compound, symmetry, system, measured, method, result
ThB2C2, No. 127, (001) face, -, DFT-r2SCAN, vacuum work function 3.01 eV
HfMo7N12 (hafnium molybdenum nitride), No. 8, -, -, DFT-r2SCAN, theoretical density 7.50 g cm⁻³; formation energy with respect to competing phases 44 meV per atom; E_coh 5.80 eV atom⁻¹; DOS at EF 0.21 per eV per atom
NiIrP6 (nickel iridium phosphide), No. 59, -, -, DFT-r2SCAN, theoretical density 5.80 g cm⁻³; formation energy with respect to competing phases 27 meV per atom; E_coh 4.52 eV atom⁻¹; DOS at EF 0.29 per eV per atom
Zr3Fe3SiP2, No. 189, -, -, DFT-r2SCAN, total magnetic moment per atom 0.00 Bohr magnetons per atom
calcia, No. 194, -, "CaO (phase not stated): electron mass = 0.68 m_e (700 to 800 K, polaron, Hall mobility)", "r²SCAN, without spin-orbit coupling, over all directions", electron band mass 0.73 mₑ
ruthenium diboride, No. 59, Pt at infinite dilution, -, DFT-r2SCAN, solution energy of Pt on the Ru site 1.06 eV; heat of solution of platinum on the ruthenium sublattice at the solubility limit 1.49 eV; ΔV per Pt-for-Ru substitution 2.7 Å³; binding energy between a vacancy and substitutional platinum on the ruthenium site 0.91 eV
Zr-Ti-Al compound Zr2Ti19Al39, No. 25, (100) face, -, DFT-r2SCAN, E_surf 1.91 J/m2
Na17Li3H2(CH3)2(CN2)8, P1, -, -, r²SCAN+rVV10, compression modulus 40 GPa
Mg3Nb4O12F2, No. 15, -, -, DFT-r2SCAN, compression modulus 138 GPa
LiNbF6, R-3, -, -, DFT-HSE06, theoretical band gap 7.61 eV
AlSi2B2O5N2(OH), No. 5, -, -, DFT-r2SCAN, volume per atom 10.4 Å³/atom
SnSi23 (tin silicide), No. 156, -, -, DFT-r2SCAN, compression modulus 93 GPa
L12 LuAl3, -, -, -, DFT-r2SCAN, total magnetic moment per atom 0.00 Bohr magnetons per atom
Ba2ZnTaO6, Fm-3m, -, -, DFT-r2SCAN, heat of formation -2.73 eV atom⁻¹
ordered RbMg0.5Zn0.5F3, No. 123, -, -, DFT-r2SCAN, heat of formation -3.18 eV atom⁻¹
Mg5TeSe3S, R3m, -, -, HSE06+D3, lowest antisite pair formation energy 7.56 eV